formula  symmetry  system  method  remark  surface energy [J/m²]
L10 FeNi  P4/mmm, No. 123  (110) surface plane, 5.3 Å thin film  GGA-PBEsol  -  2.74
MoW2Si6  C222, No. 21  (001) surface plane, 6.6 Å thin film  PET-OMAD-S (machine-learned potential)  -  2.05
nickel disilicide (NiSi2)  Fm-3m, No. 225  (110) surface plane, 3.8 Å thin film  GGA-PBE  doubtful: it includes the strain energy of another functional's geometry  1.16
GaIn4As5  Imm2, No. 44  (100) surface plane, 6.5 Å thin film  GGA-PBEsol  doubtful: it includes the strain energy of another functional's geometry  0.63
Sn2SeTe  R-3m, No. 166  (11-20) surface plane, 6.5 Å thin film  revTPSS  doubtful: it includes the strain energy of another functional's geometry  0.46
rocksalt scandium monophosphide  Fm-3m, No. 225  (110) surface plane, 9.3 Å thin film  GGA-PBEsol  -  1.75
NaCl-type lanthanum monoantimonide  -  (110) surface plane, 4.6 Å thin film  r²SCAN  doubtful: it includes the strain energy of another functional's geometry  0.87
Zn3MgO4  R3m, No. 160  (11-20) surface plane, 4.8 Å thin film  PBE+D3(BJ)  doubtful: it includes the strain energy of another functional's geometry  1.38
metacinnabar (mercury(II) sulfide)  -  (110) surface plane, 4.2 Å thin film  vdW-DF-cx  doubtful: it includes the strain energy of another functional's geometry  0.28
TiNbRu2  P4/mmm  (110) surface, 8.7 Å film  GGA-PBE  -  2.23
SnFe3  P63/mmc, No. 194  (0001) surface plane, 4.3 Å thin film  GGA-PBEsol  -  1.63
aluminum orthotantalate (AlTaO4)  C2/m, No. 12  (110) surface plane, 3.6 Å thin film  LAK  doubtful: it includes the strain energy of another functional's geometry  0.97
ZrHf4C5  C2/m, No. 12  (100) surface plane, 9.4 Å thin film  GGA-PBEsol  -  4.24
Zn2CdS3  I-4m2, No. 119  (100) surface plane, 3.9 Å thin film  PET-MAD-S 1.6+D3(BJ) (machine-learned potential)  -  0.55
Ru2GeSi  P4/mmm, No. 123  (110) surface plane, 8.3 Å thin film  r²SCAN  doubtful: it includes the strain energy of another functional's geometry  1.47
GaIn2  I4/mmm, No. 139  (001) surface plane, 18.9 Å thin film  PET-OMAD-S (machine-learned potential)  -  0.45
HfSe  P-6m2, No. 187  (11-20) surface plane, 7.0 Å thin film  LDA  doubtful: it includes the strain energy of another functional's geometry  1.74
Hg5S4Se  I-4m2, No. 119  (100) surface plane, 6.3 Å thin film  GGA-PBEsol  -  0.26
SnSiO4  Cmmm, No. 65  (010) surface plane, 6.5 Å thin film  GGA-PBEsol  doubtful: it includes the strain energy of another functional's geometry  1.09
BiSn  I-4m2, No. 119  (100) surface plane, 18.6 Å thin film  r²SCAN  doubtful: it includes the strain energy of another functional's geometry  0.30
NiPdSi2  Pmc21, No. 26  (010) surface plane, 5.9 Å thin film  GGA-PBEsol  doubtful: it includes the strain energy of another functional's geometry  2.10
CoCuYP2  I-4m2, No. 119  (100) surface plane, 5.8 Å thin film  LDA  doubtful: it includes the strain energy of another functional's geometry  1.85
dihafnium silicide (Hf2Si)  I4/mcm, No. 140  (101) surface plane, 10.0 Å thin film  LDA  -  2.48
rutile-type rhodium(IV) oxide  -  (100) surface plane, 6.7 Å thin film  GGA-PBE  doubtful: it includes the strain energy of another functional's geometry  1.44